monoclinic hafnium dioxide (space group P2_1/c), zirconium–lanthanum complex (Zr_Hf–La_Hf), charge +1, spin 1, about C1 symmetry, nucleus: O with 1 O at 2.10 Å and 4 Hf at 2.20 to 2.45 Å, 4.9 Å from the atom with the most spin by PBEsol on HSE06 geometries → isotropic hyperfine interaction with the oxygen-17 nucleus -26.3 MHz, ¹⁷O anisotropic HFCC A_aniso (A∥ = A_iso + 2A_aniso) -29.9 MHz, nuclear quadrupole coupling constant of ¹⁷O -5.52 MHz, N↑ − N↓ in the atom's Voronoi cell 0.381 electrons
ZB AlN containing 25% beryllium and 25% hafnium (cation basis), fully relaxed, single Al24Be12Hf12N48 SQS by HSE06 on r2SCAN+rVV10 geometries (remark: not checked against measurements) → E − Ewz 132.9 meV per formula unit
amorphous SiO2 (OSiMe3: 2.1 nm⁻², OH: 2.1 nm⁻²), C atom (in C7H6O; bonded to 3 C) of reacted benzaldehyde (turned into C8H9O (with CH3 from the slab, on Si)), adsorption density 0.69 nm⁻² by PBEsol ΔSCF on r2SCAN+rVV10 geometries (remark: not checked against measurements; one small patch, and a learned potential made the glass; the surface is metastable, as it has a lower form; other products may be lower) → core-level C 1s binding-energy shift (relative to C bonded to 3 C in gaseous benzaldehyde) -1.42 eV
6-cation-layer rutile (P42/mnm) TiO2(110) slab in vacuum, 2×1 cell, bare, 1 Ba and 1 V_O per 38 Å² cell with Ba substituted for Ti, dopants in the outermost cation layer by r2SCAN+rVV10 (remark: not checked against measurements; the k-mesh can miss a band edge) → ionization energy of the surface near the dopants 6.37 eV, energy from the valence band maximum to the vacuum level at the far face 7.65 eV, electron affinity (E_vac − EC), near-dopant face 4.14 eV, electron affinity χ on the far side of the film 5.42 eV, calculated Eg (counting any surface states) 2.2 eV
Pt(PF3)2 adsorbed on Pt(111) by rev-vdW-DF2 (remark: some starts fell apart, so it may be short-lived) → minimum Pt-Pt bond length between adsorbate and surface 2.59 Å, internal Pt-P bond length of the adsorbate 2.20 Å, internal F-P bond length of the adsorbate 1.57 Å
H-covered Si(111), reaction GeH3SiH3(g) + H* → GeH3* + SiH4(g) (exchange with a surface group; the molecule's Ge atom gives one of its own H atoms to the leaving group, and takes the surface's) at a surface Si atom, 1.15 nm² cell by HSE06-D3(BJ)//r2SCAN+rVV10 (remark: its k-points omit Γ, so the gap may be too wide) → calculated HOMO–LUMO gap of the thin slab before reaction (including surface states) 1.68 eV, E_HOMO − E_vac of the slab before the reaction step -5.24 eV, lowest unoccupied orbital energy of the unreacted slab on the vacuum scale -3.56 eV, calculated energy gap of the reacted thin slab including surface states once any gaseous product has left 1.68 eV, position of the slab's highest filled level on the vacuum scale following the reaction and release of any volatile product -5.26 eV, lowest unoccupied energy level of the product slab with respect to vacuum, without any gaseous by-product -3.58 eV
SiO2 on Si0.5Ge0.5(001) pseudomorphic to Si, Si dangling bond (backed by two Si and one Ge, a centre of the Pb family) near the interface, 0.9 Å into the Si0.5Ge0.5 from interface 1, total charge 0, reaction: Si-Cl + H2O → Si-OH + HCl by r2SCAN + harmonic transition-state theory (remark: one path at one site in one model; only H's modes are counted, with one too many at the saddle; no tunnelling; not checked against measurements) → ratio of forward rate constants for H and D, kf(H)/kf(D), at 125 °C 1.4, ratio of forward rate constants for H and D, kf(H)/kf(D), at 400 °C 1.2, hydrogen-to-deuterium isotope effect on the backward reaction rate at 125 °C 0.5, hydrogen-to-deuterium isotope effect on the backward reaction rate at 400 °C 0.7
atomic N adsorbed on bare Ru(10-10), coverage 1.09 per nm² by r2SCAN+rVV10 → adsorption-induced deformation energy of the surface 0.17 eV, E_int between the deformed adsorbate and surface -5.81 eV, nonlocal dispersion contribution to the adsorption energy -0.13 eV, ΔE_ZPE on adsorption 0.09 eV, maximum harmonic frequency of the adsorbate 572 cm-1
first intermediate in the aqueous cleavage of the Si-N bond of Si(NH2)2(OH)-NHSiH3 (a cluster model of silicon nitride) by F⁻, 6 further explicit waters, etchant at 1 mol/L, associative path; at this point: adduct by ωB97M-V/SMD//B3LYP-D4 → WBI(Si–N_leaving) 0.70, IAO charge on the central Si atom 1.77 e, charge of the departing N atom in the intrinsic atomic orbital basis -1.16 e, Wiberg bond order of the new Si–F bond 0.42
F at the coincidence interface of Cu(111) with Ti(0001), most stable interstitial site, one solute atom per 0.66 nm², matched at 4:3 surface cells, rotated by 30°, Ti strained by -0.6% and -0.6% by r2SCAN (remark: not checked against measurements; an idealized interface, with no sites tried inside the Ti) → segregation energy relative to a substitutional site in bulk Cu (negative = favorable segregation) -2.42 eV
rhodium aluminide (space group Pm-3m), sulfur diffusing interstitially by RPBE + harmonic transition-state theory on rescaled r2SCAN geometries and vibrations (remark: not checked against measurements; the small cell strains the interstitial, raising its energy; the small cell strains the saddle, raising its energy; most of the impurity would be trapped at vacancies, so a measured diffusivity would be lower) → base-10 logarithm of the diffusivity D (m²/s) at 100 °C -14.4, base-10 logarithm of the diffusivity D (m²/s) at 400 °C -11.0, base-10 logarithm of the diffusivity D (m²/s) at 800 °C -9.5, Arrhenius activation energy Ea of diffusion at 400 °C 0.55 eV, log₁₀ of the diffusivity prefactor in m²/s at 400 °C -6.9
amorphous In-Ga-Zn oxide (In:Ga:Zn = 3:2:1), O atom (bonded to 3 In and 1 Zn; 2.69 Å from the defect) at interstitial H (charge +1; as a hydroxyl; nearest metals In at 2.6 Å, In at 2.6 Å, Ga at 2.6 Å, Ga at 2.7 Å and In at 3.0 Å) by LAK on r2SCAN geometries (remark: such values missed their lab check; a learned potential made the glass; the sign means little, as η is near 1) → ¹⁷O quadrupole coupling C_Q (eQV_zz/h) -2.86 MHz